Computed values

[r2SCAN] amorphous InGaZnO₄ generated with a cooling rate of 3 K/ps, O atom (bonded to 1 Ga and 2 Zn at 1.79 to 1.95 Å), defect-free, quenched sample 5 (remark: such values missed their lab check; a learned potential made the glass): C_Q(¹⁷O) = 4.78 MHz, quadrupolar asymmetry parameter η_Q = 0.63